Computed values

formula & space group & method & result \\
\hline
Hf6 Ir1 Sn1 & #148 & r²SCAN & E_f -0.36 eV atom⁻¹ \\
Br1 Cl2 Cs5 O1 & #71 & r²SCAN+rVV10 & effective electron mass in the a direction 0.42 m₀; electron effective mass along b 0.44 m₀; electron effective mass m_e* along the c direction 0.48 m₀ \\
Hf4 In3 V1 & #123 & r²SCAN & average Hf Bader charge 0.67 e; average V Bader charge -0.24 e; average In Bader charge -0.81 e \\
C6H6CeNO8S & P-1 & r²SCAN+rVV10 shifted to the HSE06 gap & photon energy hν at the 1 per micron onset of direct absorption 2.83 eV; calculated blueshift of the absorption onset from the bandgap 0.01 eV; photon energy hν at the 10 per micron onset of direct absorption 5.46 eV; linear absorption coefficient (direct transitions, 589 nm) 0.00 per μm; photovoltaic efficiency limit of a 0.5 μm film from direct optical transitions 3.9 % \\